Computed values

DFT (r2SCAN) predicts that a ZrSi2-type LuGe2(021) slab has a vacuum work function of 4.51 eV.
DFT (r2SCAN) predicts that a Sc2Ge(013) slab (space group Pnma, orthorhombic) has a vacuum work function of 3.58 eV.
DFT (r2SCAN) predicts that a Rh2Si(013) slab (space group Pnma, orthorhombic) has a vacuum work function of 4.84 eV.
r2SCAN+rVV10 gives the (331) surface of Sc2RhGa (space group Fm-3m) a vacuum work function of 3.68 eV.
DFT (r2SCAN) gives a TaWSi4(111) slab (space group P4/mmm, tetragonal) a vacuum work function of 4.10 eV.
DFT (r2SCAN) predicts that the (20-21) surface of D019 Co3Pt (space group P63/mmc) has a vacuum work function of 4.85 eV.
DFT (PBEsol) predicts that the (210) surface of ScZr2Sb (space group P42/mmc) has a vacuum work function of 3.67 eV.
DFT (r2SCAN) gives the (010) surface of Mn3Pd7 (space group C2/m) a vacuum work function of 4.57 eV.
DFT (r2SCAN) gives a LaPdAs(10-13) slab (space group P63/mmc, hexagonal) a vacuum work function of 2.50 eV.
DFT (r2SCAN) predicts that a TbSnGe(131) slab (space group Cmcm, orthorhombic) has a vacuum work function of 3.97 eV.
DFT (r2SCAN) predicts that a Ni7PtSi8(001) slab (space group P-1, triclinic) (ISPIN = 1) has a vacuum work function of 4.86 eV.
DFT (r2SCAN) gives a Ni2PtSi4(201) slab (space group C2/m, monoclinic) (ISPIN = 1) a vacuum work function of 4.93 eV.
r2SCAN+rVV10 gives a Th5Ge3(10-12) slab (space group P63/mcm, hexagonal) a vacuum work function of 3.26 eV.
DFT (r2SCAN) predicts that an ErNiGe(101) slab (space group Pnma, orthorhombic) (ISPIN = 1) has a vacuum work function of 3.13 eV.
DFT (r2SCAN) predicts that the (100) surface of Mg2Ru5B4 (space group Pbam) has a vacuum work function of 4.37 eV.
r2SCAN+rVV10 predicts that a NiCrTe4(100) slab (space group C2/m, monoclinic) has a vacuum work function of 5.09 eV.
DFT (r2SCAN) gives a Cr3S4-type tricobalt tetraselenide(20-1) slab a vacuum work function of 5.26 eV.
DFT (r2SCAN) predicts that a Nb6PdPt(201) slab (space group Pm-3, cubic) has a vacuum work function of 4.11 eV.
DFT (r2SCAN) predicts that the (113) surface of ScCo2Ni2InSn2 (space group P-4m2) has a vacuum work function of 4.05 eV.
DFT (r2SCAN) predicts that the (111) surface of YPd (space group Pm-3m) has a vacuum work function of 3.12 eV.
DFT (PBEsol) predicts that the (151) surface of Lu2NiIn2Sn4 (space group Cmmm) (no spin) has a vacuum work function of 4.01 eV.
DFT (r2SCAN) predicts that a CaCu5-type ThFe5(11-20) slab has a vacuum work function of 3.71 eV.
DFT (r2SCAN) predicts that an orthorhombic perovskite SrNbO3(001) slab has a vacuum work function of 2.75 eV.
DFT (r2SCAN) gives a RuIn2(111) slab (space group Fm-3m, cubic) a vacuum work function of 4.33 eV.